RPBE on r2SCAN+rVV10 geometries predicts that a short-circuited Mo(110)/wurtzite Al<sub>0.67</sub>Sc<sub>0.33</sub>N(0001)/Mo(110) capacitor (8 cation planes thick, ordered alloy with zigzag chains of the rarer cation, bcc Mo strained to fit the film, single domain, with In in place of all the outermost cations at its top interface, at the bottom electrode) (remark: the same calculation in r2SCAN+rVV10 missed its lab check; an interface reacted; includes any change in the interface's bonding) has a ΔΦ<sub>B</sub> for electrons (P away from electrode − P toward electrode) of -0.45 eV.